At the TM level, BaSrAu6Ga4 in P6/mmm (remark: doubtful: it includes the strain energy of another functional's geometry) shows an energy of mixing from SrAu3Ga2 and BaAu3Ga2 in the P6/mmm structure of 1.910 meV/atom.